Computed values

compound & symmetry & functional & remark & result \\
\hline
L12 Pt3Ti & Pm-3m, cubic & r2SCAN-L & - & DOS within ~0.2 eV of E_F 0.411 states/eV per atom; mean Fermi velocity ⟨v_F⟩ 2.531 10⁵ m/s \\
Al6SbAs5 & Cm, monoclinic & PET-MAD-S 1.6 (machine-learned potential) & - & min. optical phonon freq. at Γ (imag. as negative) 50.32 cm-1 \\
silver copper gallium fluoride (Ag2CuGaF6) & C2/m, monoclinic & MGGAC & doubtful & hole effective mass (harmonic mean over directions) 3.885 m_e \\
LuZn3InO6 & R3m & PBEsol & doubtful & mean high-frequency relative permittivity 4.920; long-wavelength index of refraction (isotropic average) 2.218 \\